Within hybrid DFT (HSE06), the point defect $\mathrm{Pt_{Ru}}$ in cubic La$_4$MgRu in F$\bar{4}$3m (1/4 substitution) (remark: doubtful: it includes the strain energy of another functional's geometry) is found to have a substitution energy E$_{sub}$ of -1.9 eV.
The point defect $\mathrm{Ge_{As}}$ in tetragonal As$_2$CuGa$_3$Se$_2$ in P$\bar{4}$m2 (1/8 substitution) was studied in optB88-vdW (remark: doubtful: it includes the strain energy of another functional's geometry), where its substitution energy E$_{sub}$ equals 0.7 eV.
tetragonal Ba$_2$BiMg$_4$Sn$_3$ in P$\bar{4}$m2 was studied in DFT (r2SCAN), where its electronic density of states near the Fermi level (within about 0.4 eV) equals 0.174 states/eV per atom.
Within hybrid DFT (HSE06), the (100) tetragonal Br$_2$Cl$_4$PdTl$_2$ surface in I4/mmm (film thickness 13.9 Å) is found to have a theoretical band-gap energy of 1.7 eV.
the (100) tetragonal Ge$_2$HfTa$_2$ surface in P4/mbm (film thickness 10.4 Å) was studied in DFT (LDA), where its work function equals 4.7 eV.
The point defect $\mathrm{Fe_{Si}}$ in cubic Mn$_3$Si in Fm$\bar{3}$m (1/8 substitution) was studied in r2SCAN+rVV10 (remark: doubtful: the cells may be in different spin or electronic states, so their differences needn't come from the stated change), where its electronic density of states near the Fermi level (within about 0.4 eV) equals 0.651 states/eV per atom, its near-E$_F$ spin polarization equals 36.23 %, its cell spin magnetic moment equals 54.21 μ_B and its maximum site-projected spin moment equals 3.069 μ_B.
the (100) orthorhombic Cd$_3$S$_2$Te surface in Imm2 (film thickness 6.4 Å) was studied in DFT (PBEsol), where its theoretical E$_g$^dir equals 1.661 eV.
A vanadium-for-scandium substitution in thortveitite (O$_7$Sc$_2$Si$_2$) in C2/m (1/8 substitution) was studied in DFT (r2SCAN), where its cell spin magnetic moment equals 2 μ_B and its maximum site-projected spin moment equals 1.685 μ_B.
The point defect $\mathrm{Ta_{Al}}$ (4-fold site) in brownmillerite Al$_2$Ca$_2$O$_5$ (1/8 substitution) was studied in DFT (PBEsol), where its lattice parameter a equals 14.73 Å, its lattice parameter b equals 5.327 Å, its lattice constant c equals 5.277 Å, its average bond length at the dopant site (4 nearest neighbors) equals 1.923 Å and its relative change in volume per atom equals 2.361 %.
S substituting for P in AlP in P42/mnm (1 in 32) was studied in GAM (remark: doubtful), where its substitution energy E$_{sub}$ equals 0.6 eV.
The point defect $\mathrm{C_{i}}^{0}$ in monoclinic C$_8$Nb$_3$Ta$_4$V in P2/m (32-atom host supercell, chemical potentials taken from the elemental phases) was studied in PET-OMAD-S (machine-learned potential), where its energy of formation equals 3.5 eV.
Within DFT (r2SCAN), cubic AsTe in Fm$\bar{3}$m is found to have an average volume per atom of 26 Å³ per atom.
The point defect $\mathrm{S_{Se}}^{0}$ (site 2 of 3) in hexagonal S$_2$Se$_6$TaW$_3$ in P$\bar{6}$m2 (periodic cell with 48 atoms) was studied in r2SCAN+D3(BJ), where its electronic density of states near the Fermi level (within about 0.4 eV) equals 0.171 states/eV per atom.
Within PET-MAD-S 1.6 (machine-learned potential), the (010) monoclinic HfK$_2$Li$_2$Se$_4$ surface in C2/m (film thickness 6.0 Å) is found to have a surface energy of 0.6 J/m^2.
Within DFT (r2SCAN), the point defect $\mathrm{Vac_{O}}^{0}$ (site 3 of 3) in tetragonal AlO$_6$TaZr in P4$_2$nm (periodic cell with 36 atoms) is found to have a theoretical width of the largest electronic gap close to E$_F$ of 2.321 eV and a theoretical energy gap between occupied and unoccupied states of 0.695 eV.
the (100) monoclinic Al$_2$O$_6$SrTi surface in C2/c (film thickness 7.8 Å) was studied in DFT (LDA), where its electron affinity χ equals 2.8 eV.